Calculations on ZnSi$_2$As$_2$ [I4$_1$/amd] with HSE06 with spin-orbit coupling where it matters, at 300 K yield a HSE06 electron DOS mass of 0.12 m_e.
Calculations on GaAl$_2$As$_3$ [P6$_3$mc] with HSE06 with spin-orbit coupling where it matters, at 300 K yield a HSE06 electron DOS mass of 0.13 m_e.
Calculations on Cd$_3$Zn$_2$TeSe$_4$ [Imm2] with HSE06 with spin-orbit coupling where it matters, at 300 K yield a HSE06 electron DOS mass of 0.12 m_e.
With HSE06, we obtain for LiGaGeO4 [P4122] a HSE06 electron DOS mass of 0.34 m_e, a N$_v$*K* (electrons, HSE06) of 1, an effective mass m* of electrons along the axis of smallest mass from the HSE06 hybrid functional of 0.34 m_e, a largest principal electron effective mass (HSE06) of 0.35 m_e, a HSE06 minimum direct CB1–CB2 splitting near the CBM of 2.18 eV and an assured electron Fermi-surface complexity factor N$_v$*K* at the HSE06 level of 1.
Calculations on HgGeF$_6$ [P$\bar{1}$] with HSE06 yield a HSE06 electron DOS mass of 0.46 m_e, a N$_v$*K* (electrons, HSE06) of 1, an effective mass m* of electrons along the axis of smallest mass from the HSE06 hybrid functional of 0.44 m_e, a largest principal electron effective mass (HSE06) of 0.50 m_e, a HSE06 minimum direct CB1–CB2 splitting near the CBM of 1.82 eV and an assured electron Fermi-surface complexity factor N$_v$*K* at the HSE06 level of 1.
With HSE06 with spin-orbit coupling where it matters, at 300 K, we obtain for SnSe2 [R-3m] (carriers: electrons) a HSE06 electron DOS mass of 0.76 m_e.
With HSE06, we obtain for half-Heusler LiMgSb [F$\bar{4}$3m] a HSE06 electron DOS mass of 0.65 m_e, a N$_v$*K* (electrons, HSE06) of 3.2, an effective mass m* of electrons along the axis of smallest mass from the HSE06 hybrid functional of 0.30 m_e, a largest principal electron effective mass (HSE06) of 0.30 m_e, a HSE06 minimum direct CB1–CB2 splitting near the CBM of 0.95 eV and an assured electron Fermi-surface complexity factor N$_v$*K* at the HSE06 level of 3.2.
With HSE06 with spin-orbit coupling where it matters, at 300 K, we obtain for CaSn(OH)$_2$S$_2$ [P$\bar{3}$m1] a HSE06 electron DOS mass of 2.61 m_e.
With HSE06 with spin-orbit coupling where it matters, at 300 K, we obtain for HfSe$_2$S [P2$_1$/m] (carriers: electrons) a HSE06 electron DOS mass of 1.08 m_e.
Calculations on Li$_4$YMgP$_3$ [R3m] with HSE06 with spin-orbit coupling where it matters, at 300 K yield a HSE06 electron DOS mass of 1.28 m_e.
With HSE06 with spin-orbit coupling where it matters, at 300 K, we obtain for ZrNiGe half-Heusler a HSE06 electron DOS mass of 1.57 m_e.